Computed values

Zr2Ru3In [P4/mmm, no. 123], neutral In antisite on the Ru site (next to 4 In, 6 Ru and 4 Zr), 24-atom cell, from the pure elements / r2SCAN+D3(BJ)-ATM (remark: doubtful) / energy of formation: 1.44 eV
MgTaRh2 [I4/mmm, no. 139], neutral Mg vacancy, 32-atom cell, from the pure elements / BEEF-vdW (remark: doubtful: it includes the strain energy of another functional's geometry) / energy of formation: 1.74 eV
Cd4Zn3S6Se [R3m, no. 160], neutral S vacancy (site 6 of 6), 42-atom cell, from the pure elements / r2SCAN meta-GGA / energy of formation: 2.90 eV
Fr4AuCl3 [Cmmm, no. 65], neutral interstitial Fr, 32-atom cell, from the pure elements / r2SCAN meta-GGA / energy of formation: 1.49 eV
Sc2SnAs [R-3m, no. 166], neutral Sc antisite on the As site, 28-atom cell, from the pure elements / DFT (PBEsol) / energy of formation: 5.52 eV
BaPbOsO6 [P312, no. 149], neutral interstitial O, 27-atom cell, from the pure elements / HSE06 hybrid DFT (remark: doubtful: it includes the strain energy of another functional's geometry) / energy of formation: 0.61 eV
ordered In0.2Ga0.2Al0.6P [P1, no. 1], neutral Al vacancy (site 2 of 3), 40-atom cell, from the pure elements / DFT (PBEsol) (remark: doubtful) / energy of formation: 4.90 eV
Pd4Ga3Ge [R3], neutral B interstitial, 32-atom cell, from the pure elements / optB86b-vdW (remark: doubtful: it includes the strain energy of another functional's geometry) / energy of formation: 2.82 eV
KNa2AsS4 [I-42m], neutral As vacancy, 32-atom cell, from the pure elements / SevenNet-l3i5 (machine-learned potential) / energy of formation: 3.79 eV
Zr3Ta3Al2C4 [P3m1, no. 156], neutral Zr vacancy (site 3 of 3), 36-atom cell, from the pure elements / OFR2 (remark: doubtful: it includes the strain energy of another functional's geometry) / energy of formation: 5.80 eV
CaScCuS2Te [Cmcm, no. 63], neutral Ca vacancy, 36-atom cell, from the pure elements / r2SCAN meta-GGA / energy of formation: 4.01 eV
MnAu2Al [P63/mmc, no. 194], neutral O at an interstitial site, 32-atom cell, from the pure elements / DFT (PBEsol) (remark: doubtful) / energy of formation: -2.55 eV
Ba2Pd4GaSb3 [P-4m2], neutral Ga-on-Pd antisite (site 2 of 3), 30-atom cell, from the pure elements / HSE06 hybrid DFT (remark: doubtful: it includes the strain energy of another functional's geometry) / energy of formation: 0.59 eV
ordered PtSSe0.6Te0.4 [P3m1, no. 156], neutral Se antisite on the Te site (site 2 of 2), 45-atom cell, from the pure elements / r2SCAN+D3(BJ) / energy of formation: -0.28 eV
ordered TaMoSe3.5Te0.5 [Pm, no. 6], neutral Mo vacancy (next to 5 Se and 1 Te), 24-atom cell, from the pure elements / r2SCAN+D3(BJ) / energy of formation: 3.36 eV
ZnPbTi4N2 [P-6m2], neutral Ti vacancy (site 1 of 2), 32-atom cell, from the pure elements / DFT-LDA (remark: doubtful: it includes the strain energy of another functional's geometry) / energy of formation: 3.73 eV
BaCu2In [R-3m, no. 166], neutral Ba vacancy, 32-atom cell, from the pure elements / DFT (PBEsol) / energy of formation: 2.55 eV
Au7GaSn2Sb2 [I4/mmm], neutral Ga-on-Sb antisite, 24-atom cell, from the pure elements / r2SCAN meta-GGA / energy of formation: -0.10 eV
ordered GaP0.5As0.25Sb0.25 [Pm, no. 6], neutral Sb antisite on the As site, 32-atom cell, from the pure elements / r2SCAN+SOC / energy of formation: 0.70 eV
Ag4Cu3 [R-3m, no. 166], neutral Cu vacancy (next to 12 Cu), 28-atom cell, Ag-rich / DFT (PBEsol) / energy of formation: 1.51 eV
lead(II) selenide [P-3m1, no. 164], neutral Se antisite on the Pb site, 36-atom cell, Pb-rich / r2SCAN meta-GGA (remark: doubtful: the cell's symmetry or starting geometry may have kept it from a lower structure) / energy of formation: 4.39 eV
MnBiS2Br [C2/m, no. 12], neutral S vacancy (4-fold site), 30-atom cell, from the pure elements / r2SCAN meta-GGA (remark: not the ground state) / energy of formation: 2.30 eV
Rb2MnI6 [Fm-3m, no. 225], neutral I antisite on the Mn site, 36-atom cell, from the pure elements / PET-OMat-S (machine-learned potential) / energy of formation: 2.25 eV
Ba4SnP [P4/mmm, no. 123], neutral P antisite on the Sn site, 24-atom cell, from the pure elements / DFT (PBEsol) / energy of formation: -0.70 eV